Computed values

sphalerite (ZnS), Ta_i by DD-RSH-CAM => d_min(Ta–S), q = +5 2.26 Å, d_min(Ta–S), q = +3 2.53 Å, d_min(Ta–S), q = +2 2.63 Å, d_min(Ta–Zn), q = +1 2.49 Å, d_min(Ta–S), q = -1 2.38 Å